{"formula": "Ruddlesden-Popper Ba2ZrO4", "xc": "r2SCAN for the defects, against the other code's G0W0 band edges", "p-type pinning level above the G0W0 valence band edge [eV]": 1.26, "n-type Fermi-level limit below the G₀W₀ conduction band edge [eV]": -0.26}